Simulation summary

With r²SCAN+rVV10, we obtain for MgBr6 (space group P-1) an effective hole mass for density of states calculations of 6.2 m₀, an effective density of states at the valence band edge at 300 K of 3.8e+20 per cm³ and an energy spacing of the two uppermost valence bands of 0.04 eV. With r²SCAN+rVV10, we obtain for C14H8Cl4K2O5 (space group C2/c, #15) an effective hole mass for density of states calculations of 11 m₀, an effective density of states at the valence band edge at 300 K of 8.8e+20 per cm³ and an energy spacing of the two uppermost valence bands of 0.00 eV. With r²SCAN+rVV10, we obtain for Ga2Te5 (space group Cc, #9) an effective hole mass for density of states calculations of 2.7 m₀, an effective density of states at the valence band edge at 300 K of 1.1e+20 per cm³ and an energy spacing of the two uppermost valence bands of 0.00 eV. Calculations on BeClH (space group Cmc2_1, #36) with r²SCAN+rVV10 yield an effective hole mass for density of states calculations of 4.5 m₀, an effective density of states at the valence band edge at 300 K of 2.4e+20 per cm³ and an energy spacing of the two uppermost valence bands of 0.00 eV. Calculations on MnS2 (space group Pmn2_1, #31) with r²SCAN+rVV10 yield an effective hole mass for density of states calculations of 1.0 m₀, an effective density of states at the valence band edge at 300 K of 2.7e+19 per cm³ and an energy separation to the next valence band of the same spin of 0.00 eV. Calculations on Cl3Hg2KO3S (space group Cmc2_1, #36) with r²SCAN+rVV10 yield an effective hole mass for density of states calculations of 8.3 m₀, an effective density of states at the valence band edge at 300 K of 6e+20 per cm³ and an energy spacing of the two uppermost valence bands of 0.00 eV. With r²SCAN+rVV10, we obtain for Na2Zn3(SeO3)4·2H2O (space group C2/c, #15) an effective hole mass for density of states calculations of 7.0 m₀, an effective density of states at the valence band edge at 300 K of 4.7e+20 per cm³ and an energy spacing of the two uppermost valence bands of 0.00 eV. Calculations on BrI2Li (space group P1, #1) with r²SCAN+rVV10 yield an effective hole mass for density of states calculations of 1.9 m₀, an effective density of states at the valence band edge at 300 K of 6.7e+19 per cm³ and an energy spacing of the two uppermost valence bands of 0.18 eV.